[r2SCAN+rVV10] α-cristobalite SiO2(101) surface with 4.9 single silanol groups per nm², band of the rock of CH3 bonded to N (the highest in wavenumber of 3 such; 3 modes per cell) at the reacting site after the step Hf-O-H* + Hf(NMe2)4 → Hf-O-Hf(NMe2)3* + HNMe2 (earlier: HfCl4 binds at O-H and loses Cl as HCl, then H2O replaces the grafted group's Cl with OH, releasing HCl (three times)), slab model with a cell area of 1.6 nm² (remark: the product may have lower forms): portion of the band attributable to the stated motion = 67 %